monoclinic WO$_3$ (space group P2$_1$/c) by r²SCAN+rVV10 => calculated least direct gap 2.34 eV; vs lab value: WO3 (monoclinic, P21/c): band gap 2.8 eV
tetragonal Rb$_2$Sr$_4$PbBi$_2$ (space group I4/mmm) by HSE06 hybrid DFT => calculated least direct gap 0.91 eV
trigonal CaGa$_4$N$_4$ (space group P-3m1) by r²SCANh => calculated least direct gap 2.33 eV, density 5.59 g/cm³, energy above competing phases 65 meV/atom
cubic K$_3$MoF$_6$ (space group Fm-3m) by HSE06 hybrid DFT => calculated least direct gap 3.55 eV